First-principles data

We ran ωB97X-D3(BJ) on the transition state of the gas-phase protolysis BF(CH3)2 + HF → BF2CH3 + CH4 (singlet path) and found that its breaking B–C bond length is 1.75 Å, its MBO of the breaking B–C bond is 0.80, its breaking H–F bond length is 1.15 Å, its MBO of the breaking H–F bond is 0.46, its length of the forming B–F bond is 1.67 Å and its forming-bond B-F Mayer BO is 0.55.